Computed values

r2SCAN + spin-orbit coupling run on CdSb₂F₈ (#12) finished: r2SCAN band gap with spin-orbit coupling = 4.53 eV